Calculated properties

r2SCAN predicts that intermetallic AlGa [No. 123] (at 8 GPa) (remark: doubtful) has a density of states within about 0.2 eV of the Fermi level of 0.323 states/eV per atom.
WC predicts that Cu3Au-type Pt3Sc has a density of states within about 0.2 eV of the Fermi level of 0.668 states/eV per atom and a mean Fermi velocity of 3.950 10⁵ m/s.
PBEsol gives intermetallic CoPt2Cu2 [No. 160] (+1.5% strain applied along the [11-20] axis) a density of states within about 0.2 eV of the Fermi level of 0.786 states/eV per atom, a spin polarisation near the Fermi level of -53.59 %, a largest spin moment on one atom of 1.794 μB, an energy relative to the unstrained cell of 2.404 meV/atom and a uniaxial stress, positive in tension of 3.781 GPa.
LDA predicts that a 2D slab of VNI has a density of states within about 0.2 eV of the Fermi level of 0.775 states/eV per atom.
PBEsol predicts that intermetallic SmCe [No. 123] has a density of states within about 0.2 eV of the Fermi level of 5.110 states/eV per atom, a mean Fermi velocity of 1.156 10⁵ m/s, a spin polarisation near the Fermi level of 49.44 % and a largest spin moment on one atom of 5.489 μB.
r2SCAN+rVV10 gives Au2AgIn2 [P3m1] (at 4 GPa) (remark: doubtful) a density of states within about 0.2 eV of the Fermi level of 0.335 states/eV per atom.
TPSS predicts that Mn2SeTe [No. 160] (remark: not the ground state; doubtful) has a density of states within about 0.2 eV of the Fermi level of 0.200 states/eV per atom and a spin polarisation near the Fermi level of -32.42 %.
PBE gives SnSi3C2Ge2 [No. 25] a density of states within about 0.2 eV of the Fermi level of 0.219 states/eV per atom.